Computed values

Formula	System	Method	Remark	Result
Sn at the Cu/TiN coincidence phase boundary with (111) planes facing each other and N-terminated TiN	most stable site, one solute atom per 0.66 nm², matched at 4:3 surface cells, rotated by 30°, TiN strained by -2.4% and -2.4%	r2SCAN	an idealized interface, with no sites tried inside the TiN	closest Sn-Cu separation at the solute atom 2.60 Å; Bader charge on the Sn solute atom 0.37 e; Voronoi cell volume of the Sn solute 12.7 Å^3
substitutional Sn on Cu sites at the (101)[010] symmetric tilt grain boundary of θ-phase CuAl2	most stable site, one solute atom per 0.92 nm²	r2SCAN	a lower structure of the clean boundary exists	closest Sn-Cu separation at the solute atom 2.58 Å; closest Sn-Al separation at the solute atom 2.68 Å; Voronoi cell volume of the Sn solute 17.1 Å^3